[MACE-MPA-0 (machine-learned potential)] orthorhombic KLiTa2O6 (space group Pmm2), +0.8% strain applied along the [010] axis: mean atomic volume = 13.1 Å³/atom
[r²SCAN] trigonal In2GaP2Bi (space group P3m1): ρ_calc = 5.715 g cm⁻³, mean distance to the closest neighbouring atom = 2.520 Å, cell parameter a = 4.273 Å, c-axis length = 10.48 Å, average nearest-neighbor distance at the 4-coordinate Bi site = 2.731 Å
[MEAM (force field)] monoclinic MnFe4Co3 (space group Pm), -1.5% strain applied along the [001] axis: mean atomic volume = 11.5 Å³/atom
[GLLB-SC] orthorhombic BaBr2: calculated band gap = 7.35 eV
[PBE] trigonal Ga3AlN3P (space group P3m1), biaxially strained by +1.5% in the (0001) plane, cell otherwise fixed: average DOS within approximately ±0.2 eV of the Fermi level = 0.061 states/eV per atom, elastic strain energy = 5.485 meV atom⁻¹, mean in-plane stress σ∥ (positive = tensile) = 4.206 GPa
[r²SCAN] trigonal ScGe2SbTe5 (space group P3m1), -1.5% equibiaxial strain in (0001): directionally averaged hole effective mass (harmonic mean) = 0.077 m_0
[PBEsol] tetragonal PdAuSb (space group P4/nmm): Fermi-level density of states = 0.487 states/eV per atom
[PBE+rVV10L] cubic ZrNi2 (space group Fd-3m) (remark: doubtful: it includes the strain energy of another functional's geometry): E_form = -0.43 eV/atom
[PBEsol] rhombohedral In2Ga2P3As (space group R3m), biaxially strained by +3% in the (0001) plane, cell otherwise fixed: elastic strain energy = 19.30 meV atom⁻¹, mean in-plane stress σ∥ (positive = tensile) = 4.248 GPa
[MACE-MPA-0+D3(BJ) (machine-learned potential)] Lu2InGaO6 (space group P-3m1): elastic stiffness constant C44 = 53.10 GPa, VRH Poisson's ratio = 0.426
[PBE+D3(BJ)] BiSbSe3, sheet: softest optical mode frequency at q = 0 (negative if unstable) = 46.32 cm⁻¹
[PBEsol+D3] lonsdaleite (C): calculated minimum direct band gap = 4.931 eV [observed: C (diamond): smallest direct gap 7.3 eV (E0' transition)]